DFT-PBEsol predicts that Cs₄Au₆S₅ (cesium gold sulfide) (P31m) (at p = 2 GPa) has an electron effective mass of 0.59 m_e.